DFT results

the gas-phase dissociative ionization e⁻ + Ge(O)H2 → GeH2 + O⁺ + 2 e⁻; B2GP-PLYP-D3(BJ)//ωB97X-D3(BJ) (remark: not checked against measurements); thermodynamic threshold energy at 0 K 18.27 eV
rhombohedral lanthanum aluminum oxide in R-3c, no. 167, nitrogen-for-oxygen substitution adjacent to a magnesium-for-aluminum substitution, charge +3, C1 symmetry, local vibrational mode: the highest of 2 found about its light atoms, mainly a stretch of O-N; DFT (r2SCAN) (remark: the defect has a further local mode, which wasn't calculated); fraction of the mode's kinetic energy localized on the defect's N atom 0.56; fractional contribution to the kinetic energy of the mode from one oxygen atom located 1.34 Å from the defect nitrogen 0.35; fractional contribution to the kinetic energy of the mode from one oxygen atom located 1.37 Å from the defect nitrogen 0.08; inclination to the c axis of the motion of the nitrogen atom in the defect 35 degrees
amorphous oxide with a metal composition of In:Ga:Zn = 10:1:1, O atom (bonded to 4 In; 2.99 Å from the defect) (the lower in coupling of 2 such) at interstitial H (charge -1; as H on metal; nearest metals In at 1.8 Å, In at 2.1 Å, Ga at 2.9 Å, In at 3.6 Å and In at 3.7 Å); LAK on r²SCAN geometries (remark: such values missed their lab check; a learned potential made the glass; usually not the lowest form at this charge); ¹⁷O quadrupole coupling constant (C_Q) -1.16 MHz
hydroxyl-covered α-Al2O3(0001) surface bearing 15.3 bridging OH groups nm⁻², reaction O-H* + TaCl5 → O-TaCl4* + HCl (first ligand exchange), 1.37 nm² surface cell; ωB97M-V//r²SCAN+rVV10 (remark: r2SCAN+rVV10 missed its lab check on barriers; a lower path may exist); forward barrier from an intermediate state 0.92 eV; ETS − E(separated reactants) -0.78 eV; backward barrier from an intermediate 0.73 eV; max(Ej − Ei) over all states i and later states j of the reaction path, including the desorbed state 0.92 eV
the gas-phase dissociative ionization e⁻ + Zn(tBu) → Zn + tBu⁺ + 2 e⁻; r²SCAN-D4//ωB97X-D3(BJ) (remark: not checked against measurements); thermodynamic threshold energy at 0 K 7.05 eV
oxygen vacancy near the a-Al2O3/a-In3GaZn2O8 interface, 6.7 Å into the a-In3GaZn2O8 layer from interface 2, bonded to 4 In, EF at EV(a-In3GaZn2O8), reference: O2 molecules; DFT (r2SCAN) (remark: one site in one model; the defect moves or rebonds away from this site; not converged with the cell's size; a lower structure may be missing; not checked against measurements); formation energy for a defect charge of +2 -0.97 eV
amorphous oxide with a metal composition of In:Ga:Zn = 2:3:1, In atom (neighbours O at 2.09, 2.10, 2.12, 2.21 and 2.31 Å; nearest metal Ga at 3.13 Å; 2.37 Å from the defect) at an O vacancy (charge +1; the missing O was bonded to 2 In and 2 Ga; nearest metals In at 2.0 Å, In at 2.4 Å, Ga at 2.4 Å, Ga at 2.7 Å and Zn at 3.1 Å); HSE06 on r²SCAN geometries (remark: not checked against measurements; a learned potential made the glass; it may ionize in a larger cell; this method's Ga and In couplings were 30 to 70% too small in two measured radicals; the isotropic part lacks core polarization; this form is never the stable one in HSE06); ¹¹⁵In Fermi contact hyperfine coupling 428 MHz; ¹¹⁵In HFCC (smallest-magnitude principal component) 413 MHz; ¹¹⁵In HFCC (intermediate-magnitude principal component) 415 MHz; principal value of A(¹¹⁵In) with the largest magnitude 456 MHz
amorphous InGaZnO4 cooled from the melt at 3 K/ps, O atom (bonded to 2 Ga and 1 Zn; 3.11 Å from the defect) at interstitial H (charge -1; as H on metal; nearest metals Zn at 1.7 Å, In at 1.8 Å, In at 2.8 Å, Ga at 3.3 Å and Zn at 3.5 Å); DFT (r2SCAN) (remark: such values missed their lab check; a learned potential made the glass; usually not the lowest form at this charge); ¹⁷O quadrupole coupling constant (C_Q) 4.79 MHz; EFG asymmetry parameter η 0.26